Task: estimate the N12 result for the (010) Mo3TaTi surface (space group Fmm2) (4.5-Å-thick slab).
Answer: near-Fermi-level density of states (DOS, window half-width ≈ 0.2 eV) 1.115 states/eV per atom

Task: estimate the HSE result for the (110) CuPdHf surface (space group P4/mmm) (7.1-Å-thick slab).
Answer: near-Fermi-level density of states (DOS, window half-width ≈ 0.2 eV) 0.510 states/eV per atom

Q: What does GGA-PBEsol give for the (100) Pd3Fe surface (space group I4/mmm) (5.8-Å-thick slab)?
A: The near-Fermi-level density of states (DOS, window half-width ≈ 0.2 eV) is 1.061 states/eV per atom, the spin polarization near the Fermi level is -49.31 % and the largest local spin magnetic moment μ_spin is 3.372 μB.

Q: What does r²SCAN give for the (10-10) surface of Ta10Ge7 (space group P-31m) (13.4 Å film)?
A: The near-Fermi-level density of states (DOS, window half-width ≈ 0.2 eV) is 0.544 states/eV per atom.

Task: estimate the LDA result for a (100) film of BaCaZn (about 14 Å thick (on the ordered crystal's own axes), with Mg for the outermost Ca).
Answer: near-Fermi-level density of states (DOS, window half-width ≈ 0.2 eV) 0.883 states/eV per atom

Q: What does BEEF-vdW give for the (001) Fe4YbGe2 surface (space group P42/mnm) (9.4-Å-thick slab) (remark: 4f moments left out)?
A: The near-Fermi-level density of states (DOS, window half-width ≈ 0.2 eV) is 0.944 states/eV per atom, the spin polarization near the Fermi level is -49.03 % and the largest local spin magnetic moment μ_spin is 2.348 μB.

Task: estimate the HSE result for the (010) surface of Ti3VC2N2 (space group C2/m) (4.5 Å film) (remark: doubtful: the average over energy may be far from the value at the Fermi level itself, and can even change the other way).
Answer: near-Fermi-level density of states (DOS, window half-width ≈ 0.2 eV) 0.274 states/eV per atom

Task: estimate the GGA-PBEsol result for the (11-20) Cu2UP2 surface (space group P-3m1) (7.7-Å-thick slab) (remark: doubtful).
Answer: near-Fermi-level density of states (DOS, window half-width ≈ 0.2 eV) 0.982 states/eV per atom and largest local spin magnetic moment μ_spin 1.989 μB

Q: What does HSE give for In4Rh3 (space group R-3m)?
A: The near-Fermi-level density of states (DOS, window half-width ≈ 0.2 eV) is 0.399 states/eV per atom.

Task: estimate the HSE result for the (11-20) AlMoTiC surface (space group P63mc) (7.5-Å-thick slab).
Answer: near-Fermi-level density of states (DOS, window half-width ≈ 0.2 eV) 0.332 states/eV per atom

Task: estimate the GGA-PBEsol result for the (10-10) RuCrMo2N4 surface (space group P-3m1) (4.9-Å-thick slab).
Answer: near-Fermi-level density of states (DOS, window half-width ≈ 0.2 eV) 0.708 states/eV per atom

Q: What does HSE give for the (100) FeCuSb surface (space group P4/nmm) (5.8-Å-thick slab)?
A: The near-Fermi-level density of states (DOS, window half-width ≈ 0.2 eV) is 0.266 states/eV per atom, the spin polarization near the Fermi level is 14.89 % and the largest local spin magnetic moment μ_spin is 3.251 μB.

Q: What does LDA give for a film with its surfaces parallel to the (110) planes of InCuAuHf (thickness ≈ 9 Å)?
A: The near-Fermi-level density of states (DOS, window half-width ≈ 0.2 eV) is 0.469 states/eV per atom.

Task: estimate the GGA-PBEsol result for the (100) Cu2Pd5Sb surface (space group I4/mmm) (10.1-Å-thick slab).
Answer: near-Fermi-level density of states (DOS, window half-width ≈ 0.2 eV) 0.476 states/eV per atom

Task: estimate the HISS result for the (110) AuPd4Nb5 surface (space group P4/mmm) (5.9-Å-thick slab).
Answer: near-Fermi-level density of states (DOS, window half-width ≈ 0.2 eV) 0.641 states/eV per atom

Q: What does HSE12s give for a (110) film of Zr2NbAg (about 7 Å thick, with Au for the outermost Ag)?
A: The near-Fermi-level density of states (DOS, window half-width ≈ 0.2 eV) is 1.140 states/eV per atom.

Task: estimate the r2SCAN-L result for a film with its surfaces parallel to the (001) planes of In2PdCa (thickness ≈ 8 Å).
Answer: near-Fermi-level density of states (DOS, window half-width ≈ 0.2 eV) 0.713 states/eV per atom

Q: What does mTASK give for the (10-11) Sn4Pd3 surface (space group R-3m) (11.0-Å-thick slab)?
A: The near-Fermi-level density of states (DOS, window half-width ≈ 0.2 eV) is 0.363 states/eV per atom.

Q: What does r²SCAN give for MgPd5Zn2 (space group I4/mmm)?
A: The near-Fermi-level density of states (DOS, window half-width ≈ 0.2 eV) is 0.205 states/eV per atom.

Q: What does GGA-PBEsol give for the (100) Sn3RhLa surface (space group I4mm) (9.5-Å-thick slab)?
A: The near-Fermi-level density of states (DOS, window half-width ≈ 0.2 eV) is 0.489 states/eV per atom.

Task: estimate the GGA-PBEsol result for Pd2Ca6Ge (space group P-62m).
Answer: near-Fermi-level density of states (DOS, window half-width ≈ 0.2 eV) 0.666 states/eV per atom, G_VRH 15.91 GPa, aggregate Young's modulus Y (VRH) 42.20 GPa, C11 56.06 GPa, C12 35.43 GPa and C13 30.42 GPa

Q: What does r²SCAN give for the (110) AlMn5Nb4 surface (space group P4/mmm) (4.3-Å-thick slab)?
A: The near-Fermi-level density of states (DOS, window half-width ≈ 0.2 eV) is 0.767 states/eV per atom, the spin polarization near the Fermi level is -31.91 % and the largest local spin magnetic moment μ_spin is 2.874 μB.

Task: estimate the GGA-PBEsol result for Zn2NiCo (space group Fm-3m).
Answer: near-Fermi-level density of states (DOS, window half-width ≈ 0.2 eV) 0.564 states/eV per atom, average vF 3.502 10⁵ m/s, G_VRH 75.54 GPa, aggregate Young's modulus Y (VRH) 198.9 GPa, C11 223.2 GPa and C12 159.9 GPa

Q: What does HSE give for a (110) film of CaY2Ru (about 10 Å thick (on the ordered crystal's own axes), with Mg for the outermost Ca)?
A: The near-Fermi-level density of states (DOS, window half-width ≈ 0.2 eV) is 0.701 states/eV per atom.

Task: estimate the r²SCAN result for the (10-10) Al3NiIr2Y3 surface (space group P-62m) (6.0-Å-thick slab).
Answer: near-Fermi-level density of states (DOS, window half-width ≈ 0.2 eV) 0.677 states/eV per atom

Q: What does GGA-PBEsol give for the (100) AlIr2ZrCa surface (space group I-4m2) (8.4-Å-thick slab)?
A: The near-Fermi-level density of states (DOS, window half-width ≈ 0.2 eV) is 0.537 states/eV per atom.

Q: What does N12 give for the (110) surface of CaIn2SnBi2 (space group Pmc21) (8.6 Å film) (remark: doubtful)?
A: The near-Fermi-level density of states (DOS, window half-width ≈ 0.2 eV) is 0.205 states/eV per atom.

Task: estimate the r²SCAN result for the (11-20) surface of NiCu3Al6 (space group P3m1) (4.1 Å film).
Answer: near-Fermi-level density of states (DOS, window half-width ≈ 0.2 eV) 0.345 states/eV per atom

Task: estimate the LDA result for AlInPd2Ba (space group P4/nmm) (remark: doubtful).
Answer: near-Fermi-level density of states (DOS, window half-width ≈ 0.2 eV) 0.600 states/eV per atom

Task: estimate the HSE result for the (11-20) ordered V2Ge0.5Si0.5N surface (space group P-6m2) (5.9-Å-thick slab).
Answer: near-Fermi-level density of states (DOS, window half-width ≈ 0.2 eV) 0.528 states/eV per atom

Q: What does r²SCAN give for the (010) VTi2N3 surface (space group P21/m) (8.8-Å-thick slab)?
A: The near-Fermi-level density of states (DOS, window half-width ≈ 0.2 eV) is 0.419 states/eV per atom.

Q: What does r2SCAN+SOC give for the (100) Ga2PdLaSi surface (space group Imm2) (12.5-Å-thick slab)?
A: The near-Fermi-level density of states (DOS, window half-width ≈ 0.2 eV) is 0.368 states/eV per atom.